Computed values

[r²SCAN] diffusion of H along the (10-11)[1-210] symmetric tilt GB in hcp Ti (remark: this method missed its lab check): activation energy for diffusion along [1-210] (including any defect formation energy) = 0.43 eV, activation energy for diffusion along [10-1-2] (including any defect formation energy) = 0.58 eV, activation energy in the easiest direction minus the bulk value = -0.12 eV, Qgb,min − Q_bulk + E_seg = -0.20 eV